Q: What does DFT-PBEsol give for copper indium selenide (No. 166)?
A: The single-crystal elastic constant C11 is 60.96 GPa, the single-crystal elastic constant C12 is 28.74 GPa, the single-crystal elastic constant C13 is 42.45 GPa, the single-crystal elastic constant C33 is 183.5 GPa and the single-crystal elastic constant C44 is 1.57 GPa.

Q: What does PET-OMAD-S (machine-learned potential) give for CaAlSiH (No. 156)?
A: The mean atomic volume is 16.7 A^3/atom.

Task: estimate the DFT-PBEsol result for C11b Ti2Pd (biaxially strained by -0.75% in the (001) plane).
Answer: electronic DOS in a window of about ±0.2 eV centered on the Fermi energy 0.636 states/eV per atom, avg. Fermi velocity vF 4.137 10⁵ m/s, polarization-averaged intraband plasma energy 4.546 eV, ωp (basal plane) 4.741 eV, Drude plasma energy ħω_p along the c axis 4.128 eV and ρ0λ averaged over transport directions 11.05 10⁻¹⁶ Ω m²

Q: What does PET-OMAD-S (machine-learned potential) give for TaIrCo2 (No. 123) (remark: without LO-TO splitting)?
A: The highest Γ-point phonon frequency is 240 cm-1.

Q: What does DFT-PBEsol give for cupric sulfide (No. 194)?
A: The electronic DOS in a window of about ±0.2 eV centered on the Fermi energy is 0.700 states/eV per atom, the avg. Fermi velocity vF is 4.706 10⁵ m/s, the polarization-averaged intraband plasma energy is 5.788 eV, the ωp (basal plane) is 4.818 eV, the Drude plasma energy ħω_p along the c axis is 7.354 eV and the ρ0λ averaged over transport directions is 7.755 10⁻¹⁶ Ω m².

In experiments on Na (Im-3m), the plasma energy is 5.91 eV (from optical plasma edge, core polarisation neglected).
Q: What does DFT (LDA) give for bcc elemental sodium?
A: The electronic DOS in a window of about ±0.2 eV centered on the Fermi energy is 0.455 states/eV per atom, the avg. Fermi velocity vF is 10.77 10⁵ m/s, the polarization-averaged intraband plasma energy is 6.052 eV and the ρ0λ averaged over transport directions is 13.94 10⁻¹⁶ Ω m².

Q: What does DFT (LDA) give for NaAlSi (P4/nmm) (at 4 GPa)?
A: The electronic DOS in a window of about ±0.2 eV centered on the Fermi energy is 0.161 states/eV per atom.

As measured, unstrained AlAs (cubic, F-43m) has a smallest direct gap of 2.95 eV.
Q: What does GW (G0W0 from PBE) give for zinc-blende aluminium arsenide (No. 216) ([111] axis strained uniaxially by +1.5%)?
A: The calculated smallest valence-to-conduction band gap at the same k-point is 2.570 eV.

Task: estimate the PET-OMAD-S (machine-learned potential) result for zinc-blende BP (F-43m) (+1.5% biaxial strain in the (110) plane).
Answer: strain energy Es 6.279 meV per atom and mean biaxial stress (tension positive) 5.675 GPa

Task: estimate the DFT-PBEsol result for ScInN2 (P3m1) (+1.2% biaxial strain in the (0001) plane).
Answer: mean atomic volume 14.8 A^3/atom

Q: What does DFT (LDA) give for KZnAs (No. 194) (in the KZnSb lattice)?
A: The calculated energy gap is 0.00 eV.

Task: estimate the LAK result for Ru3OsAl4 (No. 229).
Answer: electronic DOS in a window of about ±0.4 eV centered on the Fermi energy 0.715 states/eV per atom and mixing energy relative to OsAl and RuAl in the Pm-3m structure 0.393 meV per atom

Task: estimate the DFT-PBE result for YRu2Si2 (No. 139).
Answer: mean atomic volume 16.7 A^3/atom

Q: What does rSCAN give for FeAg (No. 123)?
A: The magnetic moment is 1.54 μ_B/atom.

Q: What does WC give for LaSn2Pb (No. 123)?
A: The mean atomic volume is 27.9 A^3/atom.

Task: estimate the MACE-MPA-0 (machine-learned potential) result for Ti2HfCN2 (No. 139).
Answer: wavenumber of the lowest-lying optical phonon at the Brillouin zone centre (negative if imaginary) 167.8 cm-1